Computed values

* CrInO₂ [R3̄m, no. 166], thallium substitutional on indium (Tl(In)), sublattice concentration 1/7: HSE06 hybrid DFT density of states within about 0.4 eV of the Fermi level 0.040 states/eV per atom, spin polarisation near the Fermi level -2.25 %, net spin moment of the cell 21 μB, largest spin moment on one atom 2.640 μB
* Mo₁₁Ti [C2/m, no. 12], hafnium substitutional on molybdenum (Hf(Mo)) (site 4 of 5), sublattice concentration 1/33: HSE06 hybrid DFT density of states within about 0.4 eV of the Fermi level 0.434 states/eV per atom